DFT results

When As2 La2 Mn1 S2 Zn1 in P-4m2 (+1% (100) biaxial strain) is calculated with r2SCAN meta-GGA, the magnetic moment per atom is 0.00 Bohr magnetons per atom.

We ran DFT (PBEsol) on Sc5MnPd4 in P4/mmm (spins alternating (110) planes) and found that its magnetic moment per atom is 0.00 Bohr magnetons per atom.

When Co1 Mg1 Mn1 Pt1 in F-43m is calculated with r2SCAN meta-GGA, the magnetic moment per atom is 1.30 Bohr magnetons per atom.

We ran DFT-LDA on ZrMn2Zn3 in P4/mmm and found that its magnetic moment per atom is 0.00 Bohr magnetons per atom.